According to AM05, PbCoIrO6 (P-31m) has a DOS within ~0.4 eV of EF of 0.682 states/eV per atom, an electron spin polarization in an energy window around EF of -16.58 % and a maximum atom-resolved spin moment of 0.443 μ_B.

At the HSE06 level, CdZnZr4S (P-1) shows an average volume per atom of 20.5 Å^3/atom.

According to SCAN0, OsBaGeO6 (P312) has a computed direct gap Eg,dir of 2.681 eV.

According to PET-OMat-S (machine-learned potential), CdPbTeO6 (P312) has a K0 of 94 GPa.

According to LDA, Ga2Au2Ce (I4/mmm) has an electron spin polarization in an energy window around EF of 65.95 %.

At the r2SCAN level, K4Cu2AsSb (Amm2) (-3% uniaxial strain along [100]) shows a computed band-gap energy of 1.32 eV.

At the PET-MAD-S 1.6 (machine-learned potential) level, Rb2Ge3Te5 (C2/m) (remark: without LO-TO splitting) shows an ω_max(Γ) of 205 cm^-1.

At the LDA level, PdMnFe2 (Fm-3m) (at 10 gigapascals) (remark: doubtful) shows an average volume per atom of 11.2 Å^3/atom.

According to AM05, Sn2YLaSb2O12 (P31m) has a computed band-gap energy of 2.07 eV.

According to PBEsol, NbScLu2O7 (Cmcm) has an average volume per atom of 12.0 Å^3/atom.

According to r²SCAN+rVV10, NiAgBi4 (P4/mmm) has a DOS within ~0.2 eV of EF of 0.403 states/eV per atom.

According to PBEsol, Rh8RuOs (P2/m) (biaxially strained by -1% in the (100) plane) has an average volume per atom of 13.3 Å^3/atom.